First-principles data

Neutral v_Sr (next to 4 Ba, 6 Ca and 2 Sr) in Ba3Sr3Ca8 (P-1) (vs. pure elements, 28 atoms/cell) was studied in PET-OMAD-S (machine-learned potential), where its formation energy equals 0.77 eV.